Simulation summary

* one Cl atom replacing one O atom in a-InGaZnO4 at a reduced density of 5.24 g/cm³, at an O site originally bonded to Zn at 2.02 Å, Zn at 2.04 Å, In at 2.22 Å, In at 2.23 Å: HISS (remark: a learned potential made the glass; not checked against measurements; one site in one model) energy of reaction of ½Cl2 with the oxygen vacancy of charge 0 to give a filled site of charge +1 (Fermi level at the bottom of the conduction band, negative if energetically favourable) -2.64 eV, energy of reaction of ½Cl2 with the oxygen vacancy of charge +2 to give a filled site of charge +1 (Fermi level at the bottom of the conduction band, negative if energetically favourable) -3.46 eV
* substitutional F at the O site in a-InGaZnO with In:Ga:Zn = 1:1:4, at an O site originally bonded to Zn at 1.99 Å, Zn at 2.03 Å, Zn at 2.04 Å, Zn at 2.09 Å: DD-PBE0 (remark: a learned potential made the glass; not checked against measurements; one site in one model) energy of reaction of ½F2 with the oxygen vacancy of charge 0 to give a filled site of charge +1 (Fermi level at the bottom of the conduction band, negative if energetically favourable) -4.38 eV, energy of reaction of ½F2 with the oxygen vacancy of charge +2 to give a filled site of charge +1 (Fermi level at the bottom of the conduction band, negative if energetically favourable) -5.40 eV